First-principles data

With r²SCAN+U+rVV10, we obtain for rhombohedral VSn3Br8 (R-3m) a V-site μ_spin magnitude (incl. SOC) of 2.61 μ_B.
With r2SCAN, we obtain for hexagonal Ta3AgS6 (P63/mcm) a silver electric field gradient (Vzz) of -2.17 ×10²¹ V/m², an electric field gradient asymmetry η at the silver nucleus of 0.00, a sulfur electric field gradient (Vzz) of -3.00 ×10²¹ V/m², an electric field gradient asymmetry η at the sulfur nucleus of 0.86, a modulus of the sulfur nuclear quadrupole coupling e²Qq/h of 5.04 MHz and a highest-frequency S NQR line of 2.81 MHz.
Calculations on Y2Rh2Zn (Immm) with r2SCAN yield a ρλ along the worst axis of 19.9 ×10⁻¹⁶ Ω m².
Calculations on cubic Ni4TiMg (F-43m) with r2SCAN yield a bulk elastic modulus of 173 GPa.
Calculations on triclinic AuAs2F12 (P-1) with r²SCAN+rVV10 yield a stiffness matrix element C45 of -4.5 GPa, a stiffness matrix element C46 of -2.0 GPa and a stiffness matrix element C56 of -1.1 GPa.
With r2SCAN, we obtain for rhombohedral Pd6Sr2BP (R-3m) a N_4d(EF) of Sr in states/(eV·Sr atom) of 0.26, a N_4d(EF) of Pd in states/(eV·Pd atom) of 0.34, a N_2p(EF) of B in states/(eV·B atom) of 0.47 and a N_3p(EF) of P in states/(eV·P atom) of 0.73.
With r2SCAN, we obtain for tetragonal Sn2Ag2Sr (I4/mmm) a mean atoms-in-molecules (AIM) charge on Sr of 1.43 e, a mean atoms-in-molecules (AIM) charge on Ag of -0.63 e and a mean atoms-in-molecules (AIM) charge on Sn of -0.09 e.
Calculations on cubic Ni6Nd3Si2 (Im-3m) with r2SCAN yield a mean atoms-in-molecules (AIM) charge on Nd of 1.26 e, a mean atoms-in-molecules (AIM) charge on Ni of -0.45 e and a mean atoms-in-molecules (AIM) charge on Si of -0.49 e.